Computed values

At the ωB97X-D3(BJ) level, gaseous RuH(hfac)(CO)2⁻ (doublet, anion of: dicarbonyl(hexafluoroacetylacetonato)hydridoruthenium) shows a largest C-Ru-O angle of 175 degrees, a H-Ru-O angle of 100 degrees and a O-Ru-O angle of 89 degrees.